crystal & symmetry & case & functional & remark & result \\
\hline
bcc Mo Σ9(114)[1$\bar{1}$0] STGB (interstitial C at the boundary) & - & one C atom per 0.21 nm² of boundary, pulled along its normal at 0 K with the lateral lattice held, 36-site bicrystal 4.5 Å across at its narrowest with boundaries 14 Å apart & RPBE & not checked against measurements; usually a few % past an instability & ideal tensile strength (the highest normal stress) 33.8 GPa \\
a-SiO$_{2}$ (4.1 OH/nm²) after the reaction O-H* + Ru(tmm)(CO)$_{3}$ → O-Ru(CO)$_{3}$(tmm·H)* & - & H2 adsorbed, 1.45 nm² cell, gas at 10 Pa & transition-state theory on HSE06-D3(BJ)//r2SCAN+rVV10 & not checked against measurements; one patch of a glass that a learned potential made; the slab has a lower form & log10 of the equilibrium fractional coverage by the intact molecule, ignoring reactions (250 °C) -8.0 \\
bare TiN(100) & - & reaction [C2H6N]* + Ru(PhEt)(Et-chd) → [C2H6N]Ru(PhEt)* + Et-chd (Ru(PhEt)(Et-chd) = (1-ethyl-1,4-cyclohexadiene)(ethylbenzene)ruthenium) at a full inhibitor layer of bis(dimethylamino)dimethylsilane (bound by SiMe2(NMe2)2 → SiC4H12N* + C2H6N*; 1.1 per nm²), 1.78 nm² cell & rev-vdW-DF2//r2SCAN+rVV10 & not checked against measurements; a spectator ligand has slipped on or left its metal & reaction energy (from the separated reactants to the separated products) 0.42 eV \\
(010)-oriented monoclinic HfO$_{2}$ between two (001)-oriented TiN electrodes with O added at an areal density of 7.5 nm⁻² & - & mean line of the regular Ti atoms inside the electrode in a stack & PBEsol on r2SCAN geometries & one small model of the interface & standard deviation over atoms of the initial-state Ti 2p shift 0.04 eV \\
C dangling bond with three Si back bonds near the interface of SiO$_{2}$ on 4H-SiC{0001} polar faces & - & 0.8 Å into the 4H-SiC from interface 2, the C face, (000-1), of 4H-SiC against SiO2, total charge 0, reaction: C-H + H′2 → C-H′ + HH′ & r2SCAN+rVV10 + transition-state theory with a kT/h prefactor & one path at one site in one model; the same calculation in HSE06 missed its lab check & log10 of the zero-point-corrected forward rate per second (at 125 °C) -31.8; log10 of the zero-point-corrected forward rate per second (at 400 °C) -13.3; log10 of the zero-point-corrected reverse rate per second (at 125 °C) -31.8; log10 of the zero-point-corrected reverse rate per second (at 400 °C) -13.3 \\
free pair of neutral boron and rubidium atoms & - & lowest electronic state found, relative to the separate atoms & scalar-relativistic LDA & not checked against measurements & interaction energy (1.5 Å apart) 5.261 eV; interaction energy (1.6 Å apart) 3.463 eV; interaction energy (1.8 Å apart) 1.215 eV; interaction energy (2 Å apart) -0.041 eV; interaction energy (2.2 Å apart) -0.717 eV; interaction energy (2.4 Å apart) -1.019 eV \\
AlN(0001) surface terminated by NH$_{2}$ on three quarters of the top Al and by NH$_{3}$ on the remaining quarter & - & reaction AcOH → C2H3O2* + H* (AcOH = acetic acid), 1.00 nm² cell & optB88-vdW//r2SCAN+rVV10 & r2SCAN+rVV10 missed its lab check on barriers; the polar slab has an unscreened field & activation barrier (from the adsorbed state) 0.01 eV; transition-state energy (relative to the separated reactants) -0.60 eV \\
amorphous-phase Ga$_{2}$O$_{3}$ & - & Ga atom (bonded to 4 O at 1.82 to 1.87 Å) (the 3rd highest in coupling of 3 such), defect-free, quenched sample 2 & HSE06 on r2SCAN geometries & such values missed their lab check; a learned potential made the glass & quadrupole coupling C_Q of ⁷¹Ga -16.6 MHz \\
in-layer Ti interstitial defect in free-standing ML 1T-HfS$_{2}$ & - & - & r2SCAN+rVV10 + SOC & a carrier spreads over the cell; the same atoms are lower as another defect; such values missed their lab check & transition level above valence band (+1/0) 1.36 eV; transition level below conduction band (+1/0) 0.20 eV; transition level relative to the vacuum level (+1/0) -5.28 eV \\
near-interfacial oxygen vacancy in the GeO$_{2}$/Ge(001) system & - & 0.8 Å into the Ge from interface 2, at a site bonded to 2 Ge & HSE06 hybrid DFT & one site in one model & net spin moment (charge state -1) 1 μB; shortest distance across the vacancy, Ge-Ge (charge state -1) 2.68 Å; largest Hirshfeld spin of one atom, on Ge (charge state -1) 0.13 μB \\
Si2N2O & Cmc21 & Al on Si's site next to a vacancy of N, charge -1, spin 1/2, about C1 symmetry, nucleus: Al with 1 O at 1.73 Å and 2 N at 1.85 to 1.86 Å, part of the defect, 2.69 Å from the atom with the most spin & PBEsol on HSE06 geometries & the isotropic part lacks core polarization & isotropic ²⁷Al hyperfine coupling a -17.7 MHz; axial ²⁷Al hyperfine coupling b (A∥ = a + 2b) 5.11 MHz \\
the gas-phase dissociative ionization e⁻ + InCl2(OPh) → InCl2⁺ + OPh + 2 e⁻ & - & - & ωB97M-V//ωB97X-D3(BJ) & not checked against measurements & thermochemical threshold energy at 0 K 10.30 eV \\
aqueous half-reaction [Cu(C5H7NO4)(H2O)3] + e⁻ ⇌ [Cu(C5H7NO4)(H2O)]⁻ + 2 H2O & - & ligand, in any protonation state: L-glutamate & r2SCAN-D4/SMD//B3LYP-D4 with 12 explicit outer waters & the method's mean absolute error on like measurements is 0.30 V & standard reduction potential vs SHE -0.06 V \\
BaAg$_{2}$Ge$_{2}$ & I4/mmm, no. 139 & r2SCAN structure & r2SCAN + SOC + Boltzmann transport with a constant mean free path & not checked against measurements & transverse orbital magnetoresistance Δρ/ρ (averaged over three axes, with field times mean free path at 100 T nm) 0.67 %; transverse orbital magnetoresistance Δρ/ρ (averaged over three axes, with field times mean free path at 1000 T nm) 25 %; longitudinal orbital magnetoresistance Δρ/ρ (averaged over three axes, with field times mean free path at 100 T nm) 0.27 %; longitudinal orbital magnetoresistance Δρ/ρ (averaged over three axes, with field times mean free path at 1000 T nm) 10 % \\
a 3-atom Ta cluster on bare NiSi(010), in the setting Pnma, whose b is the shortest axis & - & lowest form found, including any reaction with the surface & RPBE & the same calculation in r2SCAN+rVV10 missed its lab check; may include a change of the surface itself; it reacts with the surface, and a lower structure may well be missing; the thin slab distorts; the surface is metastable, as it has a lower form & binding energy per atom against isolated adatoms (positive if bound) 0.30 eV; energy per atom relative to the bulk metal 0.20 eV; binding energy per atom against free atoms (positive if bound) 7.27 eV \\
Ru(acac)3 on Ru(0001) with 5.0 preadsorbed O atoms per nm² & - & 1.59 nm² cell, acac: acetylacetonate & RPBE//rev-vdW-DF2 & the same calculation in rev-vdW-DF2 missed its lab check on clean surfaces & adsorption energy (negative if bound) 1.99 eV; change in adsorption energy from the clean surface (positive if weaker) 0.94 eV \\